Computed values

RPBE at r2SCAN's lattice predicts that the complex formed by the H interstitial and the H interstitial (H_{i}–H_{i}) in bromellite (beryllium oxide) (q = 0, C3v) has a bond length r(H–H) in the defect center of 0.713 Å.